First-principles data

r²SCAN run on diamond-cubic germanium, N_Ge–V_Ge, defect charge -3, lattice constants taken from experiment finished: mean Bader charge per atom for 3 Ge atoms lying 4.8 Å from the defect center = -0.03 e, Q_Ge (Bader, single atom at r = 5.2 Å from the defect centre) = -0.04 e